DFT results

| Formula | System | Theory | Remark | A_iso(²⁹Si) [MHz] | ²⁹Si anisotropic hyperfine parameter b (with A∥ = a + 2b) [MHz] |
|---|---|---|---|---|---|
| 4H-carborundum | substitutional vanadium on the Si site paired with substitutional F on the C site, 4H polytype, charge +1, spin 3/2, on the hexagonal site of C and the quasi-cubic site of Si, about C1 symmetry, nucleus: Si with 4 C at 1.85 to 1.89 Å, 3.08 Å from the atom with the most spin | HSE06 | this charge is never the stable one; a state with opposed spins is lower; the ground state is unsure; the isotropic part lacks core polarization | -19.9 | -0.71 |